First-principles data

PET-OMAD, quasi-harmonic to first order (on a structure that the potential relaxed and DFT didn't) gives L12 HfAl3 (Pm-3m) an orientationally averaged coefficient of linear thermal expansion α at room temperature from a machine-learned interatomic potential of 22.6 ×10⁻⁶ K⁻¹, a thermodynamic Grüneisen parameter at room temperature computed with a machine-learned interatomic potential of 2.72, an axial thermal expansivity along a at room temperature using a machine-learned force field of 22.6 ×10⁻⁶ K⁻¹, a linear thermal expansion coefficient along the b axis at room temperature from a machine-learned potential of 22.6 ×10⁻⁶ K⁻¹ and a linear thermal expansion coefficient α_c at room temperature calculated with a machine learning interatomic potential of 22.6 ×10⁻⁶ K⁻¹. PET-OMat, quasi-harmonic to first order (on a structure that the potential relaxed and DFT didn't) gives CeMgHg2 (Fm-3m) an orientationally averaged coefficient of linear thermal expansion α at room temperature from a machine-learned interatomic potential of 22.6 ×10⁻⁶ K⁻¹, a thermodynamic Grüneisen parameter at room temperature computed with a machine-learned interatomic potential of 1.89, an axial thermal expansivity along a at room temperature using a machine-learned force field of 22.6 ×10⁻⁶ K⁻¹, a linear thermal expansion coefficient along the b axis at room temperature from a machine-learned potential of 22.6 ×10⁻⁶ K⁻¹ and a linear thermal expansion coefficient α_c at room temperature calculated with a machine learning interatomic potential of 22.6 ×10⁻⁶ K⁻¹.